formula & symmetry & case & method & remark & result \\
\hline
HfSiN2O & P21 & - & PBE & - & total (electronic + ionic) dielectric constant 7 \\
Al3Ga5N8 & Pmm2 & - & rev-vdW-DF2 & - & crystal density 4.282 g/cm^3; ⟨d_NN⟩ 1.836 Å; cell parameter a 3.193 Å; unit-cell parameter b 5.954 Å; lattice parameter c 11.05 Å; average distance from the Ga site to its 3 nearest neighbors 1.857 Å \\
Cr3GaN & Pm-3m & on the lattice of Co3GaN & WC & - & net spin moment 0.0 μB/atom \\
WTiS2Se2 & P3m1 & at 6 GPa & rev-vdW-DF2 & - & calculated bandgap 0.0 eV \\
W2MoO9 & P-3m1 & - & PET-MAD-S 1.6 (machine-learned potential) & - & minimum optical phonon frequency ω_min at the Γ point (imaginary modes negative) -285.6 cm-1 \\
Nb2AsP & Imm2 & -0.5% uniaxial strain along [100] & TPSS & doubtful & density of electronic states g(E) within roughly 0.2 eV on either side of the Fermi level 0.177 states/eV per atom \\
Mg6AuAg & P4/mmm & - & LAK & doubtful: it includes the strain energy of another functional's geometry & E_f -0.2 eV/atom \\
Ge2C & I4/mmm & - & LDA & doubtful: it includes the strain energy of another functional's geometry & E_f 1.4 eV/atom \\